Within DFT-HSE06, rhodium silicide (#62) (DFT-r2SCAN optimised structure, b_0 < a_0 < c_0) is found to have a ⟨v_F⟩ of 4.65 ×10⁵ m/s.